First-principles data

| crystal | symmetry | system | theory | result |
|---|---|---|---|---|
| UWC<sub>2</sub> | Pnma | (1 0 0)-oriented surface, thickness t = 11.2 Å | r2SCAN+rVV10+SOC | D(E) averaged from about 0.2 eV below to about 0.2 eV above E<sub>F</sub> 1.146 states/eV per atom |
| ordered ZrTa<sub>2</sub>MoSi<sub>1.5</sub>Ge<sub>0.5</sub> | C2 | - | PET-OMAD-S (machine-learned potential) | G<sub>VRH</sub> 90.07 GPa; aggregate Young's modulus Y (VRH) 230.8 GPa; frequency of the highest optical mode at Γ in the computed cell 391.6 cm^-1; enthalpy of mixing ΔH<sub>mix</sub> from the Fmm2 end members ZrTa<sub>2</sub>MoSi<sub>2</sub> and ZrTa<sub>2</sub>MoGe<sub>2</sub> 0.681 meV/atom; Poisson's ratio (Hill) 0.281; longitudinal wave velocity of the polycrystalline aggregate 5.267 km s⁻¹ |